With DFT-PBEsol, we obtain for rhombohedral FeRe3Hf2 (space group R-3m) a volume of 16.1 Å³ per atom.